crystal	symmetry	functional	result
Rb2KVF6	C2/m	r²SCAN+U	electron effective mass for density of states calculations 14 m₀; conduction band effective density of states N_c at 300 K 1.4e+21 cm^-3; energy separation to the next conduction band of the same spin 2.16 eV; spin splitting between the conduction band edges 1.24 eV; hole DOS effective mass 23 m₀; effective density of states in the valence band at 300 K 2.8e+21 cm^-3
NaP	P212121	r2SCAN meta-GGA	electron effective mass for density of states calculations 0.62 m₀; conduction band effective density of states N_c at 300 K 1.2e+19 cm^-3; gap to the next-higher conduction band 0.36 eV; m_h* 0.87 m₀; hole DOS effective mass 1.3 m₀; effective density of states in the valence band at 300 K 3.8e+19 cm^-3